Simulation summary

crystal & space group & system & method & remark & result \\
\hline
bare tetragonal W$_2$N(001), of the β-Mo$_2$N type & - & ordered monolayer of the phosphonic acid C6H7O3P (R-PO(OH)2 → RPO3H* + ½ H2, R = phenyl), 3.64 × 10¹⁴ molecules/cm², 2 per cell & r2SCAN+rVV10 on rev-vdW-DF2 geometries & not checked against measurements & φ (uncoated substrate) 3.92 eV \\
gas-phase reaction of Hf(N(CH$_3$)$_2$)4 with SiH$_2$Cl$_2$ to form Hf(N(CH$_3$)$_2$)3(SiHCl$_2$) and HN(CH$_3$)$_2$ & - & - & ωB97M-V//ωB97X-D3(BJ) & not checked against measurements; part of the path wasn't followed, so the barrier may be higher & enthalpy change at 298 K from the separated reactants to the singlet activated complex of step 2 of 2 27.9 kJ mol⁻¹ \\
hydroxylated monoclinic HfO2(001), with 7.6 bridging OH per nm² & - & one impact of a neutral 25 eV Ar atom, incident along the normal, aimed at a point 0.1 Å from the highest Hf atom, on a line that passes 1.83 Å from O at the top and 1.78 Å from O 0.3 Å below the top, slab at 0 K & DFT-r2SCAN & not checked against measurements; one trajectory, not a mean; too near zero to tell its sign & ΔE from the pre-impact slab and free projectile to the relaxed slab and everything that left it, at rest 0.02 eV \\
hydroxylated α-cristobalite SiO$_2$(101) (single silanols, 4.9 OH/nm²) & - & band of the O-H stretch of OH bonded to Hf and Si (one mode per cell) at the reacting site before the step Hf-O-H* + Ti(OMe)4 → Hf-O-Ti(OMe)3* + MeOH (earlier: HfCl4 binds at O-H and loses Cl as HCl, then H2O replaces the grafted group's Cl with OH, releasing HCl (three times)), 1.6 nm² surface cell & DFT-PBEsol & such values missed their lab check in r2SCAN+rVV10 & harm. freq. 3541 cm^-1 \\
Ge dangling bond (backed by three O) with added OH near the interface of GeO2 on Ge(001) & - & 3.6 Å into the a-GeO$_2$ from interface 2 & HISS & one site in one model; a nearby site is lower; a lower state of another sort isn't counted; the site was built around H, so may be tight; a lower structure may be missing; not checked against measurements & BE relative to a free OH radical (positive = bound), charge state 0 initial and final 4.47 eV; binding energy (positive if bound) relative to a free OH radical, Fermi level at mid-gap of Ge 4.47 eV \\
the reaction cyclo[CH(SiI2)CHCHCHCH]* → (Cp)* + SiI2* on Si/Ti-terminated Ti5Si3(0001) & - & - & RPBE//rev-vdW-DF2 & not checked against measurements; the surface itself rearranges; the program warned about an electronic state & ΔE of reaction with adsorbates at infinite separation -1.42 eV \\
dissociation of adsorbed CH$_3$NCCH to adsorbed CH$_3$N and CHC on Sc/Si-terminated ScSi(010) (c < a < b setting) & - & - & harmonic transition-state theory on optB88-vdW//rev-vdW-DF2 & the same calculation in rev-vdW-DF2 missed its lab check on barriers & log10 k$_{fwd}$ (s⁻¹) at 200 °C -0.3; log10 k$_{fwd}$ (s⁻¹) at 300 °C 2.1; log10 k$_{fwd}$ (s⁻¹) at 400 °C 3.7; log10(k$_{rev}$/s⁻¹) at 300 °C, per site at unit coverages 7.8 \\
a-InGaZnO$_4$ obtained at a quenching rate of 270 K ps⁻¹ & - & In atom (bonded to 6 O; 3.38 Å from the defect) at interstitial H (charge +1; as a hydroxyl; nearest metals Ga at 2.4 Å, Zn at 2.5 Å, Ga at 3.2 Å, Ga at 3.3 Å and In at 3.4 Å) & DFT-r2SCAN & not checked against measurements; a learned potential made the glass; without the cell's charged background, about 0.2 eV higher per unit of positive charge; with the core hole its sign may differ & initial-state In 1s binding energy relative to the average for indium in the defect-free film -0.07 eV; In 1s binding energy shift in the initial-state approximation, relative to the same atom without the defect 0.02 eV \\
Rh substituting for one N atom in the outermost layer of the TiN(100) surface & - & Rh does not stay on-site when relaxed & r2SCAN+rVV10 on rescaled rev-vdW-DF2 geometries & the same calculation in rev-vdW-DF2 missed its lab check on pure metals & E$_f$(Rh_N) with μ_Rh from bulk Rh and μ_N = E(NH$_3$, g) − 3/2 E(H$_2$) 2.42 eV; segregation energy E$_{seg}$ with respect to the same type of site at a depth of 4.3 Å (negative if this site is favoured) -3.97 eV \\
reaction Zr(N(CH3)2)3(Cp)* → Zr(N(CH3)2)3* + (Cp)* on Al-terminated D023-ZrAl3(110) & - & - & RPBE//rev-vdW-DF2 & only an estimate, as no saddle converged & transition-state energy relative to the gas-phase reactant 1.55 eV \\
HfSSe (S-Hf-Se from the bottom) on HfS$_2$ bilayer sliding from AbC AbC to AbC BcA stacking & - & stacking written from the bottom layer up, anion sites capitalized, lattice mismatch fully accommodated by strain & r2SCAN+rVV10 & not checked against measurements & unit cell length a 3.656 Å; equi-biaxial in-plane strain ε$_∥$ in HfS$_2$ 0.80 %; (a − a$_0$)/a$_0$ of the HfSSe (S-Hf-Se from the bottom) layer under biaxial strain -0.83 %; magnitude of ΔV across a lone HfSSe layer on this lattice 0.040 V; electrostatic potential step change (top − bottom, in vacuum) -4.7 mV; switchable 2D polarisation (half the magnitude of the change in vertical dipole per unit area) 0.021 pC/m \\
surface reaction (CH$_3$)$_3$CNH$_2$_ads → (CH$_3$)$_3$CNH_ads + H_ads on Mo(110) with 1.7 × 10¹⁴ cm⁻² of preadsorbed C$_6$H$_6$ & - & supercell area of 1.75 nm² & RPBE//rev-vdW-DF2 & any barrier to entering the layer is left out & transition-state energy relative to the gas-phase reactant 1.04 eV \\
Ga$_2$O$_3$ in the amorphous state & - & Ga atom (bonded to 4 O; 3.80 Å from the defect) at an O vacancy (charge 0; the missing O was bonded to 3 Ga; nearest metals Ga at 1.4 Å, Ga at 1.5 Å, Ga at 2.3 Å, Ga at 3.3 Å and Ga at 3.3 Å) & DFT-r2SCAN & not checked against measurements; a learned potential made the glass; with the core hole its sign may differ & initial-state Ga 1s binding energy relative to the average for gallium in the defect-free film -0.34 eV; Ga 1s binding energy shift in the initial-state approximation, relative to the same atom without the defect -0.11 eV \\
GaAlAs$_2$ (P-4m2) at a substitutional Cd doping level of 1.4×10²¹/cm³ (12.5% of Ga positions) & - & neutral dopants arranged periodically in an ordered alloy, fixed undoped r2SCAN cell, without spin-orbit interaction & DFT-r2SCAN & the same calculation in HSE06 missed its lab check & blue shift of the absorption edge 0.394 eV; optical effective mass of the valence-band holes 0.544 m0; Drude plasma frequency 1.86 eV \\
reaction TiCp2* → Ti(Cp)* + (Cp)* on Si-terminated C49-TiSi2(021) (axes a < c < b) & - & - & rev-vdW-DF2 & this method puts whole depositions too far uphill; the surface itself rearranges & ΔE of reaction with adsorbates at infinite separation -0.64 eV \\
gas-phase dissociation Pd(OH)(hfac) → Pd(OH) + hfac & - & hfac: hexafluoroacetylacetonato & ωB97M-V//ωB97X-D3(BJ) & not checked against measurements & 0 K bond dissociation energy 2.84 eV \\
normal Si-Si bond close to the Si(001)/SiO$_2$ interface in model 2 & - & 1.9 Å into the Si from interface 1, total charge 0, reaction: Si-Si + NH3 → Si-NH2 + H-Si & DFT-r2SCAN & one path at one site in one model; an end point may not be fully relaxed; more than one step, with one saddle converged; the path dips below its start; not checked against measurements & E$_{TS}$ − E$_{IS}$ 1.89 eV \\
the aqueous cleavage of the In-O bond of InCl2(H2O)-OIn(OH)2(H2O) (a cluster model of In2O3) by HF & - & 3 further explicit waters, etchant at 1 mol/L, a path on which the metal first binds the new group & ωB97M-V/SMD//B3LYP-D4 & this method missed its lab check; the metal has fewer neighbors than in many solids, so may react far more easily than its film; the metal may hold too few waters; ωB97M-V's barriers on metals are below measured ones; forms with a further bridge, which can be much lower, were left out & gas-phase electronic component of the free-energy barrier at 25 °C 45.5 kJ mol⁻¹; continuum solvation contribution to the Gibbs energy of activation at 25 °C -8.2 kJ mol⁻¹; ZPE correction to the activation free energy at 25 °C -2.7 kJ mol⁻¹; thermal enthalpy contribution to ΔG‡ at 25 °C -2.9 kJ mol⁻¹; activation entropy term −TΔS‡ at 25 °C 5.0 kJ mol⁻¹ \\
Mo3Al & Pm-3n & Nb migration by the vacancy mechanism, on Mo's site, paired with a vacancy of Mo & optB86b-vdW on r2SCAN geometries & not checked against measurements & impurity–vacancy binding energy (positive if attractive) 0.15 eV \\
β-Si$_3$N$_4$(0001) substrate with reactive-site densities of 6.0 NH$_2$/nm² and 6.0 NH/nm² & - & reaction N-H* + Sb(NMe2)3 → N-Sb(NMe2)2* + HNMe2 (first ligand exchange), 1.50 nm² supercell & transition-state theory on r2SCAN+rVV10 & this method missed its lab check on barriers & log10 of the rate constant in s⁻¹ from the adsorbed state at 100 °C 1.7; log10 of the rate constant in s⁻¹ from the adsorbed state at 200 °C 3.9; log10 of the rate constant in s⁻¹ from the adsorbed state at 300 °C 5.4; log10 of the rate constant in s⁻¹ from the adsorbed state at 400 °C 6.4 \\
diffusion of the pair of substitutional Ti and a vacancy on Al sites along the Σ5 (310)[001] symmetric tilt grain boundary in CsCl-type IrAl & - & - & DFT-PBEsol & not checked against measurements & migration activation energy E$_a$,m parallel to [001] 2.19 eV; migration activation energy E$_a$,m parallel to [1$\bar{3}$0] 4.50 eV; lowest-direction migration energy relative to bulk -1.40 eV; migration barrier in the easiest direction minus the bulk's, plus the segregation energy -1.76 eV \\
substitutional Ru on the Si site at the Si-terminated CoSi$_2$(111)/β-Si$_3$N$_4$(0001) coincidence interface & - & energetically preferred site, 0.49 nm² of interface per solute atom, 4:1 surface cells matched at 0°, mismatch strain of -1.2% and -1.2% taken up by Si$_3$N$_4$ & DFT-r2SCAN & an idealized interface, with no sites tried inside the Si3N4 & minimum Ru-Co distance from the solute 2.32 Å; minimum Ru-Si distance from the solute 2.67 Å; Bader charge on the Ru solute atom -0.11 e; site volume of the Ru solute from Voronoi tessellation 13.8 Å³ \\
reaction CoCp(CO)2* → Co(cyclo[CCHCHCHCH])(CO)2* + H* on Co/Si-terminated CoSi2(110) & - & - & r2SCAN+rVV10//rev-vdW-DF2 & the same calculation in rev-vdW-DF2 missed its lab check; it probably has a faster way to split & forward activation barrier from the adsorbed reactant 1.03 eV; transition-state energy relative to the gas-phase reactant -1.08 eV \\
gaseous W(CO)5(py)⁺ & - & doublet, cation of: pentacarbonyl(pyridine)tungsten & ωB97X-D3(BJ) & - & Hirshfeld atomic charge of W 0.17 e; minimum Hirshfeld charge on a single CO ligand 0.07 e; most positive Hirshfeld fragment charge of any coordinated CO 0.09 e; Hirshfeld population charge on the pyridine ligand 0.39 e; Hirshfeld spin population ρ$_{spin}$(W) 0.62; lowest Hirshfeld ligand spin population ρ$_s$(CO) 0.05 \\